Computed values

[r²SCAN] Ba3NiTa2O9 (space group P-3m1): crystal elongation from the Wulff construction = 1, flatness of the Wulff polyhedron = 1.18, Wulff area ratio A_{hkl}/A_total for the dominant form = 44 %, average surface energy of the equilibrium crystal shape = 1.12 J/m², formation energy at a particle size of 5 nm = -2.934 eV/atom, degree of sphericity of the equilibrium crystal habit = 0.95
[r2SCAN+rVV10] Ni2Se (space group Cmcm) (remark: the magnetic order is undecided): maximum magnetic moment on an individual atom = 0.55 Bohr magnetons, magnetization = 0.00 T, absolute value of the spin polarization at E_F = 0.00 %, energetic preference for ferromagnetism over the lowest-lying alternative ordering = -1 meV per magnetic atom
[r²SCAN] Bi31CrO32Se16 (space group Cmm2) (remark: the magnetic order is undecided): maximum magnetic moment on an individual atom = 2.28 Bohr magnetons, magnetization = 0.02 T, energetic preference for ferromagnetism over the lowest-lying alternative ordering = 0.0 meV per magnetic atom
[r2SCAN+rVV10] KSbTe2(10-17) surface (space group R-3m): γ_surf = 0.35 J/m²
[r²SCAN] Zr5Sb3P(11-22) surface (space group P6_3/mcm): WF = 3.89 eV
[r²SCAN] YWN2 (space group P-1): volume per atom = 11.8 Å³ per atom
[r2SCAN+rVV10] ordered Sn0.75Ge0.25O2(001) surface (space group Immm) (remark: about 0.3 eV more on a face of like energy): depth of the conduction band minimum below the vacuum level in semilocal DFT = 6.42 eV, ionization potential (semilocal DFT) = 7.88 eV
[rev-vdW-DF2] ZrGeTe4 (space group Cmc21): crystal elongation from the Wulff construction = 1.82
[r²SCAN] ErPtSn (space group P-62m): ρ_calc = 12.58 g/cm3, decomposition energy (negative if stable) = -126 meV/atom, DOS at E_F = 0.29 per eV per atom
[r²SCAN] Na6Sr18CdRu5O36 (space group P-3): ρ_calc = 5.18 g/cm3, decomposition energy (negative if stable) = 18 meV/atom, cohesive energy per atom = 4.98 eV/atom, DOS at E_F = 0.25 per eV per atom
[r²SCAN] Mg2Al2Te2S3 (space group P-3m1), neutral vacancy on the sulfur sublattice: change in total cell magnetization due to one vacancy = 0.00 Bohr magnetons
[r²SCAN] Hf2RuAl3(10-10) surface (space group P6_3/mmc): WF = 3.78 eV
[r2SCAN+rVV10] Ba2SiSe4 (space group P2_1/m): ρ_calc = 4.88 g/cm3, decomposition energy (negative if stable) = -82 meV/atom, cohesive energy per atom = 4.58 eV/atom; vs experiment: density 4.9 g/cm³ (monoclinic, calculated from X-ray cell)
[HSE] La2ZnO4 (space group P4_2/ncm): theoretical min. direct gap = 3.14 eV, theoretical E_g^SOC = 3.14 eV
[r²SCAN] HfMoZn4 (space group F-43m): G-modulus = 93 GPa, Young's modulus of elasticity = 232 GPa
[HSE] Sc2Se2S (space group C2/m): theoretical VBM–CBM gap = 1.53 eV